Computed values

Crystal, System, Functional, Remark, Result
hydrogenated amorphous carbon (a-C:H) with 36% H (modelled as C96H54), "reaction C-C + HBr → C-Br + H-C of one molecule with one C-C bond, at one 1.57 Å bond picked as typical, with the attacked C bonded to 1 H and 3 C, and the leaving C to 4 C at angles of 98°, 104° and 121° to the bond", rev-vdW-DF2 on r2SCAN+rVV10 geometries, "barely checked against measurements; the glass is a bond-switching model; probably about 0.2 eV too low, to judge by coupled cluster on molecules; the highest of 2 saddles; the product is barely a minimum", E_TS (vs. free gas + empty glass) 4.05 eV; barrier height from the molecule's lowest-energy configuration adjacent to the bond 2.64 eV
GeS₂ in non-crystalline form, "reaction Ge-S + HBr → Ge-Br + H-S of one molecule with one Ge-S bond, at one 2.21 Å bond picked for a low transition state, with the attacked Ge bonded to 4 S, and the leaving S to 2 Ge at an angle of 99° to the bond", rev-vdW-DF2 on r2SCAN+rVV10 geometries, "barely checked against measurements; a learned potential made the glass; probably about 0.2 eV too low, to judge by coupled cluster on molecules; the attacked bond doesn't fully break", E_TS (vs. free gas + empty glass) -0.09 eV; barrier height from the molecule's lowest-energy configuration adjacent to the bond 0.38 eV
amorphous WO3, "reaction W-O + HBr → W-Br + H-O of one molecule with one W-O bond, lowest found in a search over such bonds", r2SCAN on r2SCAN+rVV10 geometries, "barely checked against measurements; a learned potential made the glass; its cells are open ones, with large voids; probably about 0.2 eV too low, to judge by coupled cluster on molecules; the search is unsure in glasses with a metal; the molecule may have easier ways to react; the attacked bond doesn't fully break", E_TS (vs. free gas + empty glass) 0.02 eV
methylated silica glass (SiCOH) with equal numbers of methyl groups and Si atoms (simulation cell Si₂₂C₂₂O₃₃H₆₆), "reaction Si-O + H2S → Si-SH + H-O of one molecule with one Si-O bond, at one 1.61 Å bond picked as typical, with the attacked Si bonded to 3 O and 1 C, and the leaving O to 2 Si at an angle of 149° to the bond", r2SCAN on r2SCAN+rVV10 geometries, "barely checked against measurements; the glass is a bond-switching model; probably about 0.2 eV too low, to judge by coupled cluster on molecules; a higher saddle may lie on the way", E_TS (vs. free gas + empty glass) 2.11 eV; barrier height from the molecule's lowest-energy configuration adjacent to the bond 2.29 eV
Al₃O₃N in non-crystalline form, "reaction Al-N + H2 → Al-H + H-N of one molecule with one Al-N bond, at one 1.92 Å bond picked for a low transition state, with the attacked Al bonded to 1 O and 3 N, and the leaving N to 4 Al at angles of 101°, 106° and 133° to the bond", r2SCAN+rVV10, "barely checked against measurements; a learned potential made the glass; other bonds change too; probably about 0.2 eV too low, to judge by coupled cluster on molecules; the search is unsure in glasses with a metal", E_TS (vs. free gas + empty glass) 1.46 eV; barrier height from the molecule's lowest-energy configuration adjacent to the bond 0.79 eV
borophosphosilicate glass with a 3:2:14 molar ratio of boron to phosphorus to silicon (model composition Si₂₈B₆P₄O₇₅), "reaction B-O + HBr → B-Br + H-O of one molecule with one B-O bond, at one 1.37 Å bond picked for a low transition state, with the attacked B bonded to 3 O, and the leaving O to 1 B and 1 Si at an angle of 118° to the bond", PBE0-D3(BJ) on r2SCAN+rVV10 geometries, "barely checked against measurements; the glass is a bond-switching model; probably about 0.2 eV too low, to judge by coupled cluster on molecules; the attacked bond doesn't fully break", E_TS (vs. free gas + empty glass) 0.69 eV; barrier height from the molecule's lowest-energy configuration adjacent to the bond 1.10 eV
Al₂SiO₅ in non-crystalline form, "reaction Al-O + NH3 → Al-NH2 + H-O of one molecule with one Al-O bond, mean over 2 typical bonds", r2SCAN on r2SCAN+rVV10 geometries, "barely checked against measurements; a learned potential made the glass; probably about 0.2 eV too low, to judge by coupled cluster on molecules; the search is unsure in glasses with a metal; at some sites the attacked bond doesn't fully break", E_TS (vs. free gas + empty glass) 3.09 eV
borosilicate glass with four B to 15 Si (modelled as Si30B8O72), "reaction B-O + HCl → B-Cl + H-O of one molecule with one B-O bond, at one 1.37 Å bond picked as typical, with the attacked B bonded to 3 O, and the leaving O to 1 B and 1 Si at an angle of 131° to the bond", rev-vdW-DF2 on r2SCAN+rVV10 geometries, "barely checked against measurements; the glass is a bond-switching model; probably about 0.2 eV too low, to judge by coupled cluster on molecules; the highest of 2 saddles", E_TS (vs. free gas + empty glass) 0.89 eV; barrier height from the molecule's lowest-energy configuration adjacent to the bond 1.00 eV
"Cl-terminated Si(100)-(2×1), one Cl per dimer atom", "etch step (*Si)2(*SiCl)SiCl + Cl(g) → (*Si)(*SiCl)SiCl2 + *Si• (Cl• breaking the Si-Si back bond; biaxially strained by -2%), 1.14 nm² cell", RPBE//r2SCAN+rVV10, r2SCAN+rVV10 missed its lab check on barriers; a barrierless path may exist; a lower path may exist; semilocal DFT tends to lower or remove radicals' barriers; the saddle may be that of another motion; without the halogen atom's spin-orbit coupling, transition state energy with respect to the separated reactants 0.32 eV
amorphous La2Si2O7, "reaction La-O + H2 → La-H + H-O of one molecule with one La-O bond, at one 2.64 Å bond picked as typical, with the attacked La bonded to 8 O, and the leaving O to 1 Si and 3 La at angles of 94°, 98° and 113° to the bond", PBE0-D3(BJ) on r2SCAN+rVV10 geometries, "barely checked against measurements; a learned potential made the glass; other bonds change too; probably about 0.2 eV too low, to judge by coupled cluster on molecules; the search is unsure in glasses with a metal; the attacked bond doesn't fully break", E_TS (vs. free gas + empty glass) 1.91 eV; barrier height from the molecule's lowest-energy configuration adjacent to the bond 1.91 eV
Si₅₂N₅₆H₁₆ supercell representing Si-rich amorphous SiN:H with 13 at% H, "reaction Si-Si + H2 → Si-H + H-Si of one molecule with one Si-Si bond, at one 2.6 Å bond picked for a low transition state, with the attacked Si bonded to 2 N and 2 Si, and the leaving Si to 1 N and 3 Si at angles of 109°, 112° and 126° to the bond", PBE0-D3(BJ) on r2SCAN+rVV10 geometries, "barely checked against measurements; the glass is a bond-switching model; other bonds change too; probably about 0.2 eV too low, to judge by coupled cluster on molecules", E_TS (vs. free gas + empty glass) 1.29 eV; barrier height from the molecule's lowest-energy configuration adjacent to the bond 1.46 eV
GeSe₂ in non-crystalline form, "reaction Se-Se + HBr → Se-Br + H-Se of one molecule with one Se-Se bond, at one 2.35 Å bond picked as typical, with the attacked Se bonded to 1 Se and 1 Ge, and the leaving Se to 1 Se and 1 Ge at an angle of 91° to the bond", r2SCAN+rVV10, "barely checked against measurements; a learned potential made the glass; probably about 0.2 eV too low, to judge by coupled cluster on molecules; includes a lasting rearrangement of the glass", E_TS (vs. free gas + empty glass) 1.01 eV
amorphous silicon oxycarbide with 9% C and no H (modelled as Si42C10O64), "reaction Si-O + HBr → Si-Br + H-O of one molecule with one Si-O bond, mean over 3 typical bonds", PBE0-D3(BJ) on r2SCAN+rVV10 geometries, "barely checked against measurements; the glass is a bond-switching model; probably about 0.2 eV too low, to judge by coupled cluster on molecules; at some sites the attacked bond doesn't fully break", E_TS (vs. free gas + empty glass) 1.76 eV; barrier height from the molecule's lowest-energy configuration adjacent to the bond 2.25 eV
"Cl-terminated Ge(100)-(2×1), one Cl per dimer atom", "etch step (*Ge)GeCl3 + Br(g) → *Ge• + GeBrCl3(g) (Br• breaking the last Ge-Ge back bond; once the site has reacted with 2 Cl2), 1.28 nm² cell", HSE06-D3(BJ)//r2SCAN+rVV10, this method missed its lab check on barriers; includes the strain of a crowded layer; semilocal DFT tends to lower or remove radicals' barriers; without the halogen atom's spin-orbit coupling, transition state energy with respect to the separated reactants 0.29 eV
amorphous Si2N2O, "reaction Si-N + CH3OH → Si-OCH3 + H-N of one molecule with one Si-N bond, at one 1.69 Å bond picked as typical, with the attacked Si bonded to 1 O and 3 N, and the leaving N to 3 Si at angles of 90° and 156° to the bond", PBE0-D3(BJ) on r2SCAN+rVV10 geometries, "barely checked against measurements; a learned potential made the glass; probably about 0.2 eV too low, to judge by coupled cluster on molecules; the attacked bond doesn't fully break", E_TS (vs. free gas + empty glass) 3.07 eV
LaAlO₃ in non-crystalline form, "reaction Al-O + H2 → Al-H + H-O of one molecule with one Al-O bond, lowest found in a search over such bonds", rev-vdW-DF2 on r2SCAN+rVV10 geometries, "barely checked against measurements; a learned potential made the glass; probably about 0.2 eV too low, to judge by coupled cluster on molecules; the search is unsure in glasses with a metal; the molecule may have easier ways to react; the attacked bond doesn't fully break", E_TS (vs. free gas + empty glass) 0.99 eV
GeSe in non-crystalline form, "reaction Ge-Se + CH3OH → Ge-OCH3 + H-Se of one molecule with one Ge-Se bond, at one 2.58 Å bond picked as typical, with the attacked Ge bonded to 2 Se and 1 Ge, and the leaving Se to 3 Ge at angles of 92° and 93° to the bond", r2SCAN+rVV10, "barely checked against measurements; a learned potential made the glass; other bonds change too; probably about 0.2 eV too low, to judge by coupled cluster on molecules; includes a lasting rearrangement of the glass", E_TS (vs. free gas + empty glass) 1.94 eV
InGaZnO₄ in non-crystalline form, "reaction Zn-O + NH3 → Zn-NH2 + H-O of one molecule with one Zn-O bond, at one 1.97 Å bond picked as typical, with the attacked Zn bonded to 5 O, and the leaving O to 1 Ga, 1 Zn and 1 In at angles of 99° and 126° to the bond", r2SCAN+rVV10, "barely checked against measurements; a learned potential made the glass; other bonds change too; probably about 0.2 eV too low, to judge by coupled cluster on molecules; the search is unsure in glasses with a metal; the attacked bond doesn't fully break", E_TS (vs. free gas + empty glass) 2.01 eV
amorphous HfSiO4, "reaction Si-O + CH3OH → Si-OCH3 + H-O of one molecule with one Si-O bond, at one 1.59 Å bond picked for a low product, with the attacked Si bonded to 4 O, and the leaving O to 1 Si and 1 Hf at an angle of 103° to the bond", r2SCAN on r2SCAN+rVV10 geometries, "barely checked against measurements; a learned potential made the glass; probably about 0.2 eV too low, to judge by coupled cluster on molecules; the search is unsure in glasses with a metal; leaves out any barrier to the bond's final parting", E_TS (vs. free gas + empty glass) 1.17 eV
InN(0001)-(2×2):H with N adatoms, "reaction CH3(g) + H* → CH4(g) (abstraction by a radical) at a surface N adatom, 1.30 nm² cell", rev-vdW-DF2//r2SCAN+rVV10, r2SCAN+rVV10 missed its lab check on barriers; a higher saddle may lie on the way; the barrier may be largely the molecule's release from another site, "E_TS relative to separated reactants 0.11 eV; E_b,rev referenced to the adsorbed products 0.26 eV"
"amorphous Si₄₀C₄₄H₆₀ (SiC:H, [H] = 42 at.%)", "reaction Si-CH3 + CH3OH → Si-OCH3 + CH4 of one molecule with one Si-CH3 bond, mean over 3 typical bonds", r2SCAN on r2SCAN+rVV10 geometries, "barely checked against measurements; the glass is a bond-switching model; probably about 0.2 eV too low, to judge by coupled cluster on molecules", E_TS (vs. free gas + empty glass) 3.00 eV; barrier height from the molecule's lowest-energy configuration adjacent to the bond 2.24 eV
"a-SiCN:H (21 at.% H, Si₄₆N₃₂C₂₆H₂₈)", "reaction Si-H + HBr → Si-Br + H2 of one molecule with one Si-H bond, lowest found in a search over such bonds", r2SCAN on r2SCAN+rVV10 geometries, "barely checked against measurements; the glass is a bond-switching model; this glass's gap and easiest reactions may be those of defects; probably about 0.2 eV too low, to judge by coupled cluster on molecules; the molecule may have easier ways to react", E_TS (vs. free gas + empty glass) 0.45 eV
amorphous SiOₓ with x = 1.75 (modelled as Si40O70), "reaction Si-Si + HBr → Si-Br + H-Si of one molecule with one Si-Si bond, at one 2.35 Å bond picked as typical, with the attacked Si bonded to 3 O and 1 Si, and the leaving Si to 3 O and 1 Si at angles of 106°, 109° and 117° to the bond", rev-vdW-DF2 on r2SCAN+rVV10 geometries, "barely checked against measurements; the glass is a bond-switching model; other bonds change too; probably about 0.2 eV too low, to judge by coupled cluster on molecules", E_TS (vs. free gas + empty glass) 1.88 eV; barrier height from the molecule's lowest-energy configuration adjacent to the bond 1.93 eV
Hf₂Si₂O₅N₂ in non-crystalline form, "reaction Hf-N + H2 → Hf-H + H-N of one molecule with one Hf-N bond, lowest found in a search over such bonds", PBE0-D3(BJ) on r2SCAN+rVV10 geometries, "barely checked against measurements; a learned potential made the glass; probably about 0.2 eV too low, to judge by coupled cluster on molecules; the search is unsure in glasses with a metal; not counting bonds whose product is barely a minimum; the attacked bond doesn't fully break", E_TS (vs. free gas + empty glass) 0.44 eV